First-principles data

HSE06 on r²SCAN+rVV10 geometries predicts that Lu-doped wurtzite AlN with Lu on 16.7% of cation sites (relaxed lattice parameters and positions (zero stress), one Al40Lu8N48 SQS, no configurational averaging) (remark: this method missed its lab check) has a calculated band gap (counting any defect levels) of 4.92 eV. HSE06 on r²SCAN+rVV10 geometries gives Ge-doped monoclinic Hf0.5Zr0.5O2 (P21/c) with 25% of cation sites substituted (relaxed lattice parameters and positions (zero stress), one Hf12Zr12Ge8O64 SQS, no configurational averaging) (remark: not checked against measurements; the monoclinic phase is strongly distorted) a calculated band gap (counting any defect levels) of 5.04 eV. HSE06 on r²SCAN+rVV10 geometries predicts that La-doped wurtzite AlN with La on 8.33% of cation sites ((0001) growth plane, +1% biaxial strain, disorder represented by a single quasi-random Al44La4N48 supercell) (remark: this method missed its lab check) has a calculated band gap (counting any defect levels) of 4.20 eV. GGA-PBEsol gives antipolar orthorhombic (Pbca) HfO2 with La on 12.5% of the cation sites and Mo on 6.25% of the cation sites (stress-free, one quasi-random Hf26La4Mo2O64 cell) (remark: not checked against measurements) a calculated band gap (counting any defect levels) of 1.74 eV. GGA-PBEsol gives antipolar orthorhombic (Pbca) HfO2 with Ti on 6.25% of the cation sites (clamped to the polar phase's (111) plane at 0% biaxial strain, in its own lowest orientation, one quasi-random Hf30Ti2O64 cell) (remark: not checked against measurements) a calculated band gap (counting any defect levels) of 3.02 eV. HSE06 on r²SCAN+rVV10 geometries gives NaCl-type GaN with Yb substituting 8.33% of the cations (relaxed lattice parameters and positions (zero stress), one Ga44Yb4N48 SQS, no configurational averaging) (remark: this method missed its lab check; 4f levels left out) a calculated band gap (counting any defect levels) of 1.86 eV. DFT-LDA gives antipolar orthorhombic (Pbca) HfO2 (clamped to the polar phase's (001) plane at -2% biaxial strain, in its own lowest orientation) (remark: not checked against measurements) a calculated band gap of 4.23 eV. GGA-PBEsol gives perovskite SrTiO3 with 4 Ca for Sr in 8 formula units (one quasi-random cell, (110) film at 0% biaxial strain, space group Pm) (remark: not checked against measurements; for one orientation of the dopants) a calculated band gap of 2.08 eV. HSE06 hybrid DFT gives Hf0.5Zr0.5O2 in the tetragonal P42/nmc structure with Eu replacing 6.25% of the cations, charge-balanced by vacancies on 1.56% of the O sites (relaxed lattice parameters and positions (zero stress), one Hf15Zr15Eu2O63 SQS, no configurational averaging) (remark: not checked against measurements; the tetragonal cell is distorted, and is tetragonal only on average; 4f levels left out) a calculated band gap (counting any defect levels) of 5.76 eV. r²SCAN+rVV10 gives Be/Sn co-substituted wurtzite AlN with cation-site fractions of 16.7% Be and 16.7% Sn (relaxed lattice parameters and positions (zero stress), one Al32Be8Sn8N48 SQS, no configurational averaging) (remark: the same calculation in HSE06 missed its lab check) a calculated band gap (counting any defect levels) of 2.38 eV. r²SCAN+rVV10 predicts that Ce-doped polar orthorhombic Hf0.5Zr0.5O2 (Pca2₁) with Ce on 12.5% of cation sites ((111) growth plane, +2% biaxial strain, disorder represented by a single quasi-random Hf14Zr14Ce4O64 supercell) (remark: not checked against measurements) has a calculated band gap (counting any defect levels) of 2.21 eV. HSE06 on r²SCAN+rVV10 geometries predicts that Ca/Zr co-substituted wurtzite AlN with cation-site fractions of 16.7% Ca and 16.7% Zr ((0001) growth plane, +2% biaxial strain, disorder represented by a single quasi-random Al32Ca8Zr8N48 supercell) (remark: this method missed its lab check) has a calculated band gap (counting any defect levels) of 2.59 eV. optB88-vdW//rev-vdW-DF2 gives Nb3Cl7 [Cmce, #64] (remark: on a k-mesh that can miss the band edges) a calculated band gap of 0.94 eV. r²SCAN+rVV10 gives rock salt AlN with Dy on 4.17% of the cation sites (stress-free, one quasi-random Al46Dy2N48 cell) (remark: the same calculation in HSE06 missed its lab check; 4f levels left out) a calculated band gap (counting any defect levels) of 4.50 eV. HSE06 on r²SCAN+rVV10 geometries gives wurtzite Al0.83Sc0.17N with Ga on 16.7% of the cation sites (stress-free, one quasi-random Al32Sc8Ga8N48 cell) (remark: this method missed its lab check) a calculated band gap (counting any defect levels) of 4.92 eV. HSE06 on r²SCAN+rVV10 geometries gives Ge-doped monoclinic Hf0.5Zr0.5O2 (P21/c) with 6.25% of cation sites substituted (Hf15Zr15Ge2O64 SQS supercell, one configuration, matched to the polar phase's (001) plane at +2% biaxial strain, own lowest-energy orientation) (remark: not checked against measurements) a calculated band gap (counting any defect levels) of 5.32 eV. HSE06 on r²SCAN+rVV10 geometries gives Ca-doped polar orthorhombic ZrO2 (Pca2₁) with Ca on 3.12% of cation sites and charge-compensating vacancies on 1.56% of O sites (film orientation (001), -1% biaxial strain, single quasi-random Zr31CaO63 supercell, lowest unconstrained path located for switching 32 formula units) a calculated band gap (at the transition state) of 5.50 eV. r²SCAN+rVV10 gives polar orthorhombic (Pca2_1) HfO2, La on 3.12% of cation sites, Gd on 3.12% of cation sites, compensating O vacancies on 1.56% of O sites (relaxed lattice parameters and positions (zero stress), one Hf30LaGdO63 SQS, no configurational averaging) (remark: not checked against measurements; 4f levels left out) a calculated band gap (counting any defect levels) of 3.95 eV. HSE06 on r²SCAN+rVV10 geometries gives Ce-doped polar orthorhombic Hf0.5Zr0.5O2 (Pca2₁) with Ce on 6.25% of cation sites (film orientation (001), -3% biaxial strain, single quasi-random Hf15Zr15Ce2O64 supercell, lowest unconstrained path located for switching 32 formula units) a calculated band gap (at the transition state) of 4.09 eV. r2SCAN meta-GGA gives monoclinic (P21/c) HfO2 with La on 6.25% of the cation sites and compensating vacancies on 1.56% of the O sites (clamped to the polar phase's (111) plane at +1% biaxial strain, in its own lowest orientation, one quasi-random Hf30La2O63 cell) (remark: not checked against measurements) a calculated band gap (counting any defect levels) of 4.13 eV. HSE06 on r²SCAN+rVV10 geometries gives antipolar orthorhombic (Pbca) Hf0.5Zr0.5O2 with N on 9.38% of the anion sites and compensating vacancies on 4.69% of the O sites (stress-free, one quasi-random Hf16Zr16O55N6 cell) (remark: not checked against measurements) a calculated band gap (counting any defect levels) of 4.53 eV. HSE06 on r²SCAN+rVV10 geometries gives silicon-doped Pca2_1 ZrO2 (6.25% of cation sites) with the dopants filling neighbouring cation planes perpendicular to the polar c axis successively (Pbcm-mediated uniform switching, O displaced through the metal planes, Zr30Si2O64 supercell, no external stress) a calculated band gap (at the transition state) of 4.81 eV. r2SCAN meta-GGA gives In-doped wurtzite GaN with In on 33.3% of cation sites ((0001) growth plane, -3% biaxial strain, disorder represented by a single quasi-random Ga32In16N48 supercell) (remark: the same calculation in HSE06 missed its lab check) a calculated band gap (counting any defect levels) of 1.31 eV. GGA-PBEsol gives perovskite SrTiO3 with 4 Sr replaced by Ba in a supercell of 8 formula units (one quasi-random cell, (001) film clamped to the lattice of SrVO3, space group P42mc) (remark: not checked against measurements; for one orientation of the dopants) a calculated band gap of 1.95 eV. DFT-LDA gives samarium-doped ZrO2, antipolar orthorhombic phase (Pbca), 12.5% of cation sites doped, 3.12% of oxygen sites vacant as compensation (relaxed lattice parameters and positions (zero stress), one Zr28Sm4O62 SQS, no configurational averaging) (remark: not checked against measurements; 4f levels left out) a calculated band gap (counting any defect levels) of 3.66 eV. r²SCAN+rVV10 predicts that HfO2 in the tetragonal P42/nmc structure with Y replacing 6.25% of the cations, charge-balanced by vacancies on 1.56% of the O sites (Hf30Y2O63 SQS supercell, one configuration, matched to the polar phase's (001) plane at +1% biaxial strain, own lowest-energy orientation) (remark: not checked against measurements; the tetragonal cell is distorted, and is tetragonal only on average) has a calculated band gap (counting any defect levels) of 4.76 eV. HSE06 on r²SCAN+rVV10 geometries gives Zn/Hf co-substituted wurtzite GaN with cation-site fractions of 4.17% Zn and 4.17% Hf (0 GPa, one Ga44Zn2Hf2N48 quasirandom supercell, spatially uniform +P to −P switching through P6_3/mmc) a calculated band gap (at the transition state) of 2.65 eV. HSE06 on r²SCAN+rVV10 geometries predicts that w-ZnO with a 180° domain wall on (21-30) (IDB* structure, kink-kink separation 2.5 cells, kink-mediated wall motion using the existing kinks, ε_biax = +5% (⊥ polar axis)) (remark: not checked against measurements; small changes of the gap are unreliable) has a calculated band gap (of a single domain, on the supercell's k-mesh) of 2.49 eV, a calculated band gap (with the walls, on the supercell's k-mesh) of 2.49 eV, a valence band edge relative to a single domain's of 0.01 eV and a conduction band edge relative to a single domain's of 0.00 eV. HSE06 on r²SCAN+rVV10 geometries gives monoclinic (P21/c) ZrO2 with Mg on 3.12% of the cation sites and compensating vacancies on 1.56% of the O sites (clamped to the polar phase's (001) plane at +3% biaxial strain, in its own lowest orientation, one quasi-random Zr31MgO63 cell) (remark: not checked against measurements) a calculated band gap (counting any defect levels) of 5.11 eV. HSE06 hybrid DFT gives P42/nmc-phase HfO2 with 12.5% Y and 6.25% Si cation substitution, compensated by vacancies on 3.12% of the O sites (relaxed lattice parameters and positions (zero stress), one Hf26Y4Si2O62 SQS, no configurational averaging) (remark: not checked against measurements; the tetragonal cell is distorted, and is tetragonal only on average) a calculated band gap (counting any defect levels) of 6.04 eV. HSE06 on r²SCAN+rVV10 geometries gives antipolar orthorhombic (Pbca) HfO2 with Mn on 9.38% of the cation sites and compensating vacancies on 4.69% of the O sites (stress-free, one quasi-random Hf29Mn3O61 cell) (remark: not checked against measurements) a calculated band gap (counting any defect levels) of 3.64 eV. HSE06 on r²SCAN+rVV10 geometries predicts that rutile TiO2 ((110) film strained 50% of the way to the lattice of WO2, space group Imma) (remark: not checked against measurements) has a calculated band gap of 3.52 eV.